compound & space group & theory & result \\
\hline
BiRhTe & P213 & Boltzmann equation in the hybrid HSE06 & proportion of lattice thermal conductivity due to interband phonon tunnelling at 300 K (Boltzmann transport, HSE06) 0.62 %; κph anisotropy ratio (max/min, 300 K, HSE06-BTE) 1.00; lowest directional lattice thermal conductivity at 300 K from the Boltzmann transport equation with HSE06 11.78 W/m-K; avg. phonon linewidth/frequency (300 K, BTE, HSE06) 0.32 %; orientation-averaged phonon thermal conductivity at 300 K calculated with the HSE06 hybrid functional 11.78 W/m-K \\
D8m pentatungsten trisilicide(112) slab & - & r²SCAN & work function 4.40 eV \\
Mg2TeSe & R3m & HSE06+D3 & calculated minimum direct band gap 2.75 eV; ρ 3.73 g/cm3; E_hull (compound itself excluded from the hull) 104 meV/atom \\
RbGeIO6 & P312, no. 149 & r²SCAN & magnetic moment 0.00 μB per atom \\